Calculated properties

| formula | symmetry | theory | calculated E_g [eV] |
|---|---|---|---|
| Sr2CuSIF2 | P4/nmm | hybrid DFT (HSE06) | 3.0 |